Computed values

RPBE gives fcc Cu Σ7 (111) twist boundary with Zn (solute concentration per unit boundary area: 0.86 nm⁻²) (remark: the same calculation in r2SCAN missed its lab check) a ΔE_seg of the lowest-energy segregation site vs. the most stable bulk Cu site (negative = favourable) of -0.05 eV.